DFT results

According to GGA-PBE, a substitutional P impurity at the Se site in a sheet of Sb2SeTe2 (14.3% P-doped) (remark: doubtful: the k-mesh, or the interpolation on it, may be too coarse) has a work function φ of 4.94 eV.
At the GGA-PBEsol level, the (11-20) facet of NbMoAs2 (P-6m2) (t_film = 6.3 Å) shows a work function φ of 4.23 eV.
When NiSi (Pnma) is measured, the work function is 4.82 eV. At the r²SCAN level, the (001) facet of ε-FeSi-type NiSi (t_film = 11.3 Å) shows a work function φ of 4.79 eV.
According to DFT-LDA, the (010) facet of Pd2SiGe (Pmc21) (t_film = 12.3 Å) has a work function φ of 4.49 eV.
At the rev-vdW-DF2 level, the (110) facet of Mg2ZnPd (Fm-3m) (t_film = 9.1 Å) shows a work function φ of 3.98 eV.
According to r²SCAN, the (001) surface of AlCu (C2/m) (4.3 Å film) has a work function φ of 4.58 eV.
At the DFT-LDA level, a nanosheet of NbSe2 (+0.5% in-plane biaxial strain) shows a work function φ of 5.83 eV.
According to GGA-PBE, a substitutional vanadium impurity at the Mo site in a sheet of WMoS4 (+2% in-plane biaxial strain, 16.7% V doping) has a work function φ of 5.71 eV.
According to GGA-PBEsol, the (100) surface of Ir2Pd (I4/mmm) (4.1 Å film) has a work function φ of 5.02 eV.
According to GGA-PBEsol, the (100) facet of LaRhGe3 (I4mm) (t_film = 4.4 Å) has a work function φ of 4.26 eV.
According to r²SCAN, the (11-20) facet of TaWN2 (P-6m2) (t_film = 7.2 Å) has a work function φ of 4.67 eV.
According to r²SCAN, P substituting for Se (next to 1 Mo and 2 W) in a sheet of WMoS2Se2 (1 in 12) (remark: doubtful) has a work function φ of 6.04 eV.
At the GGA-PBE level, the (010) facet of PtPdSi2 (Pmc21) (t_film = 12.2 Å) shows a work function φ of 4.78 eV.
According to GGA-PBEsol, the (10-10) surface of TiTaC2 (R-3m) (5.4 Å film) has a work function φ of 4.25 eV.
According to GGA-PBEsol, the (110) facet of RuAl2 (I4/mmm) (t_film = 8.9 Å) has a work function φ of 4.50 eV.
According to DFT-LDA, the (110) facet of PbGe (F-43m) (t_film = 6.8 Å) has a work function φ of 4.74 eV.
According to GGA-PBEsol, the (11-20) surface of MoP (P-6m2) (4.8 Å film) has a work function φ of 4.76 eV.
According to GGA-PBE, the (100) surface of VCoAg (Imm2) (7.5 Å film) (remark: doubtful) has a work function φ of 4.13 eV.
According to DFT-LDA, the (110) facet of B2 IrAl (t_film = 10.5 Å) has a work function φ of 5.28 eV.
According to r²SCAN, the (110) facet of MoGeSi (I4mm) (t_film = 11.5 Å) has a work function φ of 4.15 eV.
At the GGA-PBEsol level, the (010) surface of FePdNi (Imm2) (5.3 Å film) shows a work function φ of 4.63 eV.
According to PBE+D3(BJ), a nanosheet of TaSnSe4 (P2/m) (N = 2 layers) has a work function φ of 5.29 eV.
At the GGA-PBE level, the (001) facet of ZrTiSiGe (P21/m) (t_film = 13.6 Å) shows a work function φ of 2.82 eV.
At the r²SCAN level, B at a substitutional site in a sheet of C (+2% in-plane biaxial strain, 12.5% B doping) (remark: doubtful) shows a work function φ of 5.58 eV.